Calculated properties

When the (0001) trigonal Cu2 Rh1 surface in P-3m1 (d_slab = 6.3 Å) is calculated with r2SCAN, the E_surf is 1.84 J/m².
When Mg2Pd2Pt4B in I4/mmm is calculated with optB86b-vdW (remark: doubtful: it includes the strain energy of another functional's geometry), the mixing enthalpy with respect to Fm-3m Mg₂Pt₆B and Fm-3m Mg₂Pd₆B is -18.19 meV atom⁻¹.